Formula  Space group  Functional  Result
tetragonal Hg2SnSiP4  I-4, #82  DFT-r2SCAN  powder d 170 pm/V; largest d with pump and harmonic polarised alike 232 pm/V; Miller ratio 0.093 pm/V
NaDy(SO4)2·H2O  P3121  DFT-r2SCAN  powder d 0.01 pm/V; largest d with pump and harmonic polarised alike 0.01 pm/V; Miller ratio 0.002 pm/V
hexagonal Ba3Sr4(BO3)3F5  P63mc, #186  DFT-r2SCAN  powder d 0.27 pm/V; largest d with pump and harmonic polarised alike 0.32 pm/V; Miller ratio 0.043 pm/V
AgZnVO4  I-4  DFT-r2SCAN  powder d 7.17 pm/V; largest d with pump and harmonic polarised alike 9.79 pm/V; Miller ratio 0.294 pm/V
orthorhombic YGaS3  Ama2, #40  DFT-r2SCAN  powder d 7.67 pm/V; largest d with pump and harmonic polarised alike 11.3 pm/V; Miller ratio 0.118 pm/V
half-Heusler TiCoAs  F-43m  DFT-r2SCAN  powder d 6.81 pm/V; largest d with pump and harmonic polarised alike 9.30 pm/V; refractive index 4.201; Miller ratio 0.001 pm/V
orthorhombic CdSb2  Pna21, #33  DFT-r2SCAN  powder d 62.7 pm/V; largest d with pump and harmonic polarised alike 97.7 pm/V; Miller ratio 0.046 pm/V
orthorhombic CaGeS2  Pmc21, #26  DFT-r2SCAN  powder d 42.7 pm/V; largest d with pump and harmonic polarised alike 71.1 pm/V; Miller ratio 0.066 pm/V